DFT results

tetragonal TaVWCrAgAl in P4/nmm, #129 by r²SCAN => maximum atomic magnetic moment μ_max 2.12 μB, μ_0M_s 0.00 T, Fermi-level spin polarization magnitude 0.00 %, energetic preference for ferromagnetism over the lowest-lying alternative ordering -143 meV per magnetic atom
Ba7Gd6NiTe12 in R-3 by r²SCAN => energy gain ΔE of the spin-spiral (SS) state vs. the lowest collinear state 0.0 meV per magnetic atom, magnitude of the spin-spiral wave vector q 0 ° per nm, angular deviation δθ from collinearity for the nearest twisted spin pair in the magnetic spiral 0.00 deg
monoclinic FePd3Si2 in P21/m, #11 by r²SCAN => E_f -0.50 eV atom⁻¹
Sr2AgCdSnBi in P3m1, (10-12) surface by r²SCAN => surface energy per unit area 0.66 J/m^2
chalcopyrite silver gallium selenide(102) surface in I-42d, #122 by r²SCAN => surface energy per unit area 0.38 J/m^2
tetragonal copper ferrite in P4122, #91 by r²SCAN+U => E_f -1.42 eV atom⁻¹; vs experimental value: CuFe2O4 (phase not stated): formation enthalpy -230.69 kcal/mol, or -1.4291 eV/atom (single crystal, 298 K)
tetragonal Ba3Mn2Sc2Si2O5 in I4/mmm, #139 by r²SCAN (remark: the magnetic order is undecided) => maximum atomic magnetic moment μ_max 3.37 μB, μ_0M_s 0.30 T, Fermi-level spin polarization magnitude 26 %, energetic preference for ferromagnetism over the lowest-lying alternative ordering 0.0 meV per magnetic atom
orthorhombic boron diselenide in Pnma, #62 by HSE => calculated band gap 2.69 eV
trigonal Al2CS in P-3m1, #164 by r²SCAN+rVV10 => bulk modulus B0 61 GPa
ZrW2O7 in P63 by a learned potential, on a structure that the potential relaxed and DFT didn't => volume of the MLFF-optimized structure without DFT optimization 12.02 A^3/atom, MLIP formation energy (MLIP-relaxed structure, no DFT relaxation) -2.553 eV atom⁻¹, energy relative to competing phases from a machine-learning potential, on a geometry optimized with the potential but not with DFT 97 meV per atom
monoclinic lithium metavanadate by r²SCAN => volume per atom 11.6 A^3/atom
hexagonal ScMo2N3 in P63/mmc, #194 by r²SCAN => E_f -0.96 eV atom⁻¹
Mn2GaB2 in Cmmm by r²SCAN => magnetization M 0.00 μ_B/atom
monoclinic Mn2VTe5 in C2/m, #12 by r²SCAN+rVV10 => volume per atom 25.7 A^3/atom
orthorhombic Al2VBO6 in Pnma, #62 by r²SCAN+U => bulk modulus B0 222 GPa
orthorhombic CsAgBr2 in Cmcm, #63 by r²SCAN => E_f -1.26 eV atom⁻¹